- CaO₄Y₂ (space group No. 227), temperature: 600: HSE06 HSE06 BTE lattice thermal conductivity κ_L in the best-conducting direction at 600 K 7.49 W/(m·K), average isotopically pure lattice thermal conductivity at 600 K (BTE, HSE06) 7.50 W/(m·K), fraction of the scattering of heat-carrying phonons arising from four-phonon (4ph) processes in an HSE06 Boltzmann transport calculation at 600 K 7.1 %, mean free path above which phonons carry half of the heat at 600 K (Boltzmann transport, HSE06) 56.5 nm, 600 K lattice thermal conductivity (LTC) along a from the Peierls–Boltzmann equation using HSE06 7.49 W/(m·K), bb component of the lattice thermal conductivity tensor at 600 K (BTE with HSE06 force constants) 7.49 W/(m·K)
- GeO₈Zr₃ (space group No. 121), temperature: 600: HSE06 HSE06 BTE lattice thermal conductivity κ_L in the best-conducting direction at 600 K 2.39 W/(m·K), average isotopically pure lattice thermal conductivity at 600 K (BTE, HSE06) 2.23 W/(m·K), fraction of the scattering of heat-carrying phonons arising from four-phonon (4ph) processes in an HSE06 Boltzmann transport calculation at 600 K 10.8 %, mean free path above which phonons carry half of the heat at 600 K (Boltzmann transport, HSE06) 2.3 nm, 600 K lattice thermal conductivity (LTC) along a from the Peierls–Boltzmann equation using HSE06 2.39 W/(m·K), bb component of the lattice thermal conductivity tensor at 600 K (BTE with HSE06 force constants) 2.39 W/(m·K)